DFT results

crystal; system; theory; remark; ¹⁷O quadrupolar coupling constant C_Q [MHz]
amorphous oxide of Ga and Zn in the atomic ratio 1:2; O atom (bonded to 1 Ga and 3 Zn at 1.87 to 2.15 Å) (the higher in coupling of 2 such), pristine structure from quench run 5; LAK on r2SCAN geometries; "such values missed their lab check; a learned potential made the glass"; 2.15